DFT results

Q: What does r2SCAN+rVV10 give for the band of the bend of OH bonded to two Al (the 6th highest in wavenumber of 6 such; one mode per cell) on a-Al2O3 surface at a coverage of 7.2 OH/nm² (cell covering 1.1 square nanometres) (remark: such values missed their lab check in r2SCAN+rVV10; one small patch, and a learned potential made the glass)?
A: The harm. freq. is 720 cm-1.

Task: estimate the GGA-PBEsol result for the band of the Si-H stretch of SiH bonded to three Si (one mode per cell) at the reacting site before the step Si-H* + HfCl4 → Si-HfCl3* + HCl on Si(100)-(2×1), with one H on each dimer atom (1.2 nm² cell).
Answer: harm. freq. 2095 cm-1